{"compound": "amorphous Sb36Ge30Te34", "method": "r2SCAN+rVV10", "remark": "a learned potential made the glass", "density [g/cc]": 5.74}
{"compound": "Y–Al–Hf–O glass (21.7 at.% Y, 15 at.% Al, 2.8 at.% Hf and 60.6 at.% O)", "method": "r2SCAN+rVV10", "remark": "a learned potential made the glass", "density [g/cc]": 4.909, "E [GPa]": 129.335, "mean number of nearest neighbours around a cation": 5.643, "average bond length d_avg [Å]": 2.140, "energy of formation from the elements [eV/atom]": -3.630}
{"compound": "glassy FeCoNb (atomic ratio Fe:Co:Nb = 60:29:11)", "method": "r2SCAN", "remark": "a learned potential made the glass", "density [g/cc]": 8.166, "CN_avg": 12.69, "average bond length d_avg [Å]": 2.613, "energy of formation from the elements [eV/atom]": 0.096}
{"compound": "In–Zn–Al–O glass (23.7 at.% In, 11.9 at.% Zn, 6.8 at.% Al and 57.6 at.% O)", "method": "r2SCAN+rVV10", "remark": "a learned potential made the glass", "density [g/cc]": 6.071, "E [GPa]": 104.383, "mean number of nearest neighbours around a cation": 5.036, "average bond length d_avg [Å]": 2.068, "energy of formation from the elements [eV/atom]": -1.962}